compound; symmetry; theory; result
Al2CrO5; C2/c, no. 15; r2SCAN+U; "elastic stiffness constant C11 371 GPa; elastic stiffness constant C12 132 GPa; elastic stiffness constant C13 155 GPa; elastic stiffness constant C22 454 GPa; elastic stiffness constant C23 127 GPa; elastic stiffness constant C33 441 GPa"
Cd5O4(OH)2; P-3m1, no. 164; r2SCAN+rVV10 shifted to the HSE06 gap; "RI at 589 nm (polarization ⊥ c) 2.27; RI at 589 nm (along c) 2.16"